Simulation summary

HSE06 run on ScGaAl2N4 in Cm, +2.4% biaxial strain in the (010) plane finished: calculated E_gap = 3.8 eV
PBEsol run on Ga4AlBAs6 in Cm (remark: doubtful: the gap is so narrow that the bands may be crossed or inverted) finished: calculated E_gap = 0.1 eV
LDA run on ordered CdS0.5Se0.5 in P3m1 finished: calculated E_gap = 0.5 eV
HSE06 run on ordered Sn0.25Ge0.125Si0.625 in Cmm2 finished: calculated E_gap = 0.7 eV